Calculated properties

ordered W<sub>0.5</sub>Mo<sub>0.5</sub>GeSi (Cm) by PET-OMAD-S (machine-learned potential) => formation energy -0.31 eV atom⁻¹
InAl<sub>2</sub>P<sub>3</sub> (P3m1), at p = 8 GPa by GFN1-xTB (tight binding) => mean atomic volume 21.1 Å^3/atom
ordered Ba<sub>0.5</sub>Sr<sub>0.5</sub>TiO<sub>3</sub> (Fm-3m), (111) in-plane biaxial strain of -3%, no out-of-plane cell relaxation by DFT (PBEsol) => calculated bandgap energy 1.80 eV; vs experimental value: Ba0.5Sr0.5TiO3 (alloy, Pm-3m): optical gap = 3.05 eV (film, spin-coated at 5500 rpm on Si(100), annealed 850 C, reflectance Tauc plot)
Co<sub>2</sub>AgPd (P-6m2), uniaxial ε_[1-100] = +1.6%, ε<sub>⊥</sub> = 0 by DFT (PBE) => avg. NN distance r<sub>NN</sub> 2.662 angstrom, shortest center-to-vertex distance in the Pd coordination polyhedron 2.629 angstrom, first-shell Pd bond distance (max.) 2.733 angstrom